Computed values

the reaction (CH3)2NNH2* → N(CH3)2* + NH2* on N/Ti-terminated TiN(100) was studied in optB88-vdW//rev-vdW-DF2 (remark: not checked against measurements), where its reaction energy for separately adsorbed reactants and products equals -1.46 eV.